DFT results

Crystal; System; Theory; Remark; log10 of the reaction rate per free site (s⁻¹) from the gas phase at 1 Torr and 400 °C; log10 of the reaction rate per free site (s⁻¹) from the gas phase at 1 Torr and 600 °C; log10 of the reaction rate per free site (s⁻¹) from the gas phase at 1 Torr and 800 °C; log10 of the reaction rate per free site (s⁻¹) from the gas phase at 1 Torr and 1000 °C; log10 of the rate constant (s⁻¹) for reaction from the adsorbed state at 400 °C; log10 of the rate constant (s⁻¹) for reaction from the adsorbed state at 600 °C
(001)-oriented Si with an otherwise H-saturated 2×1 surface reconstruction; reaction Si2Cl6(g) → Si2Cl5* + Cl* (dissociative adsorption) at the two atoms of one dimer (bare Si and bare Si), in-plane supercell area of 2.36 nm²; transition-state theory on HSE06-D3(BJ)//r²SCAN+rVV10 with a ωB97M-V cluster correction; r2SCAN+rVV10 missed its lab check on barriers; 2.1; 1.6; 1.4; 1.2; 9.9; 10.4